DFT results

AuMn2CoO4 in Pmmm by MACE-MPA-0 (machine-learned potential) -> shear modulus (Hill average) 31.28 GPa, Young's modulus (Hill average) 87.32 GPa
Hg6PAs3 in R-3m by SevenNet-0 (machine-learned potential) (remark: doubtful: it relaxed to a cell whose proportions differ from the given one's by over 8%) -> shear modulus (Hill average) 6.47 GPa, Young's modulus (Hill average) 18.53 GPa, elastic constant C11 49.52 GPa, elastic constant C12 36.43 GPa, elastic constant C13 50.53 GPa, elastic constant C33 75.60 GPa
In₃GaH₁₂ in No. 166 by LDA -> shear modulus (Hill average) 23.49 GPa, Young's modulus (Hill average) 55.49 GPa, elastic constant C11 62.36 GPa, elastic constant C12 13.72 GPa, elastic constant C13 10.38 GPa, elastic constant C33 67.56 GPa
GeTiO3 in Pm-3m by PBE -> shear modulus (Hill average) 82.67 GPa, Young's modulus (Hill average) 215.3 GPa, elastic constant C11 311.4 GPa, elastic constant C12 116.9 GPa, elastic constant C44 74.16 GPa
rorisite (CaFCl) in P4/nmm by PBE -> shear modulus (Hill average) 22.39 GPa, Young's modulus (Hill average) 57.86 GPa, elastic constant C11 95.66 GPa, elastic constant C12 32.11 GPa, elastic constant C13 38.85 GPa
Ta₂AuCu in No. 47 by MACE-MPA-0 (machine-learned potential) -> shear modulus (Hill average) 59.63 GPa, Young's modulus (Hill average) 162.0 GPa, Poisson's ratio (Hill average) 0.359, longitudinal speed of sound in a polycrystal 4.127 km/s, transverse speed of sound in a polycrystal 1.937 km/s, elastic Debye temperature 256.2 K
WMo in Cmme by EAM (force field) -> shear modulus (Hill average) 140.8 GPa, Young's modulus (Hill average) 363.7 GPa, Poisson's ratio (Hill average) 0.291, longitudinal speed of sound in a polycrystal 5.698 km/s, transverse speed of sound in a polycrystal 3.093 km/s, elastic Debye temperature 409.6 K
InGaAlAs3 in Cm by SevenNet-0 (machine-learned potential) -> shear modulus (Hill average) 23.35 GPa, Young's modulus (Hill average) 61.12 GPa, Poisson's ratio (Hill average) 0.309, Vickers hardness (empirical estimate) 3.526 GPa, longitudinal speed of sound in a polycrystal 4.225 km/s, transverse speed of sound in a polycrystal 2.222 km/s
Ba₂CaTeO₆ in No. 225 by PET-OMat-S (machine-learned potential) -> shear modulus (Hill average) 62.80 GPa, Young's modulus (Hill average) 156.8 GPa, elastic constant C11 198.2 GPa, elastic constant C12 56.57 GPa, elastic constant C44 57.95 GPa, Poisson's ratio (Hill average) 0.248
CsCl-type SiCo in Pm-3m by r²SCAN (remark: doubtful: the cell is unstable against strain in DFT) -> shear modulus (Hill average) 86.96 GPa, Young's modulus (Hill average) 230.2 GPa, elastic constant C11 311.1 GPa, elastic constant C12 170.6 GPa, elastic constant C44 100.3 GPa, Poisson's ratio (Hill average) 0.324
Cd₃S₂Se in No. 44 by PBEsol -> shear modulus (Hill average) 16.85 GPa, Young's modulus (Hill average) 46.09 GPa, Poisson's ratio (Hill average) 0.368, longitudinal speed of sound in a polycrystal 3.953 km/s, transverse speed of sound in a polycrystal 1.808 km/s
Zn₃SeTe₂ in No. 156 by PET-OMAD-S+D3(BJ) (machine-learned potential) -> shear modulus (Hill average) 24.74 GPa, Young's modulus (Hill average) 64.97 GPa, elastic constant C11 92.82 GPa, elastic constant C12 45.31 GPa, elastic constant C13 32.39 GPa, elastic constant C33 115.3 GPa